Simulation summary

compound, symmetry, case, method, defect formation enthalpy ΔH_f [eV]
Ag2RhF6, P42/mnm, "neutral Ag vacancy, Ag-rich", DFT-r2SCAN, 1.33
cubic Ga1 Pd2 Sc1, "Fm-3m, cubic", "V_{Sc}^{0}, scandium-rich environment", DFT-r2SCAN, 1.27